Task: estimate the ωB97M-V/SMD//B3LYP-D4 result for the first intermediate in the aqueous cleavage of the Si-O bond of Si(OH)F2-OSiH3 (a cluster model of SiO2) by two HF (3 further explicit waters, etchant at 1 mol/L, its parts already together, associative path; at this point: adduct).
Answer: Si-O Wiberg bond order (bond to the leaving group) 0.66, intrinsic atomic orbital charge on the central Si 2.01 e and intrinsic atomic orbital charge on the leaving O -1.01 e

Q: What does PBEsol (partly with r²SCAN force constants) + T-matrix and Boltzmann transport give for a silver substitutional in cubic diamond (C) (uncharged, 3 unpaired e⁻) (remark: the same calculation in r2SCAN missed its lab check; leaves out scattering by the defect's spin or reorientation; from a small supercell, whose images affect the defect strongly)?
A: The threshold defect concentration (lowering the lattice thermal conductivity at 300 K by 10%) is 1.5e+18 cm⁻³ and the threshold defect concentration (lowering the lattice thermal conductivity at 300 K by 50%) is 2.1e+19 cm⁻³.